DFT results

Within hybrid DFT (HSE06), a (001) slab of Sr-Ag compound Sr₈Ag [#139] (d_slab = 6.6 Å) (remark: doubtful: the k-mesh, or the interpolation on it, may be too coarse) is found to have an E_vac − E_F of 2.58 eV. Within optB88-vdW, the (100) surface of SrFeB [P4/nmm] (3.7 Å film) is found to have an E_vac − E_F of 2.96 eV. A (10-10) slab of Mo-Pd-Au compound MoPd₂Au₂ [#164] (d_slab = 7.2 Å) was studied in BLYP, where its E_vac − E_F equals 4.53 eV. A (010) slab of Sr-Mg-In compound SrMg₅In₆ [#65] (d_slab = 7.1 Å) was studied in DFT (LDA), where its E_vac − E_F equals 3.71 eV. A (100) slab of Hf-Zr-Sn compound HfZrSn [#62] (d_slab = 11.7 Å) was studied in DFT (r2SCAN), where its E_vac − E_F equals 3.66 eV. Within DFT-PBEsol, a (001) slab of barium tin copper selenide BaSnCuSe₃ [#11] (d_slab = 8.6 Å) is found to have an E_vac − E_F of 4.78 eV. A (11-20) slab of hafnium niobium aluminum carbide Hf₃NbAl₂C₂ [#156] (d_slab = 6.4 Å) was studied in DFT (r2SCAN), where its E_vac − E_F equals 3.25 eV. Within optPBE-vdW, a (11-20) film of vanadium aluminium carbide (slab thickness of about 7 Å, surface indexed in the ordered cell) is found to have an E_vac − E_F of 3.93 eV.